First-principles data

Task: estimate the GGA-PBE result for the (11-20) surface of Ga3P2As (P3m1) (7.9 Å film).
Answer: E<sub>vac</sub> − E<sub>VBM</sub> 5.22 eV

Q: What does GGA-PBEsol give for the (11-20) surface of InGa4P5 (R3m) (7.8 Å film)?
A: The E<sub>vac</sub> − E<sub>VBM</sub> is 5.35 eV.

Task: estimate the HSE06@PBE result for the (100) face of Zn<sub>2</sub>SeTe (No. 31) (8.3 Å thick film).
Answer: E<sub>vac</sub> − E<sub>VBM</sub> 6.11 eV

Q: What does HSE06@PBE give for the (001) face of tetragonal strontium tungstate (11.8 Å thick film)?
A: The E<sub>vac</sub> − E<sub>VBM</sub> is 8.40 eV.

Q: What does HSE06@PBE give for the (100) face of GeSiO<sub>4</sub> (No. 31) (8.4 Å thick film)?
A: The E<sub>vac</sub> − E<sub>VBM</sub> is 8.30 eV.

Task: estimate the r²SCAN result for the (010) face of Mg<sub>2</sub>Zn<sub>4</sub>S<sub>3</sub>Te<sub>3</sub> (No. 8) (18.5 Å thick film).
Answer: E<sub>vac</sub> − E<sub>VBM</sub> 5.54 eV

Q: What does r²SCAN give for the (010) face of alpha-lead(II) fluoride (No. 62) (5.8 Å thick film)?
A: The E<sub>vac</sub> − E<sub>VBM</sub> is 6.38 eV.

Q: What does PBE0 give for the (100) face of Ag<sub>2</sub>CeYSe<sub>4</sub> (No. 12) (12.3 Å thick film)?
A: The E<sub>vac</sub> − E<sub>VBM</sub> is 5.93 eV.